{"compound": "Ruddlesden-Popper-type Ba₃Hf₂O₇", "system": "I4/mmm structure at its equilibrium lattice parameters", "method": "PBEsol", "remark": "not checked against measurements", "lowest Γ-point optical phonon frequency (24-atom cell, no LO-TO splitting) [cm-1]": 34, "highest long-wavelength optical phonon frequency (24-atom cell, no longitudinal-transverse splitting) [cm-1]": 805}